Calculated properties

BiFeNi2O6 in R3, for T = 600 K
functional: r²SCAN+U
phonon frequency below which 50% of the heat is carried for a grain size of 100 nm: 73 cm⁻¹
phonon frequency below which 90% of the heat is carried for a grain size of 100 nm: 219 cm⁻¹